KLiMnBr4 [P21/m] was studied in HSE, where its calculated minimum direct energy gap equals 4.76 eV.